Crystal & Space group & System & Theory & Result \\
\hline
tetragonal ZrO$_{2}$ & P4$_{2}$/nmc & under uniaxial strain of +1% in the [001] direction & PBE & average transverse strain -0.092 % \\
monoclinic Hf$_{2}$ZrTiO$_{8}$ & Pm & -1.5% (001) biaxial strain & PBEsol & lattice constant a 5.620 angstrom; cell length b 3.345 angstrom; c-axis lattice parameter 7.396 angstrom; theoretical density 7.895 g cm⁻³; mean nearest-neighbour distance 2.027 angstrom; smallest first-neighbour distance of hafnium 2.046 angstrom \\
hexagonal AcN & P6$_{3}$mc & - & r²SCAN & volume 25 Å³ per atom \\
rhombohedral Zr$_{3}$CN & R$\bar{3}$ & -2% (0001) biaxial strain & PET-OMat-S (machine-learned potential) & E$_{strain}$ 12.71 meV atom⁻¹; mean biaxial stress (tension positive) -7.179 GPa \\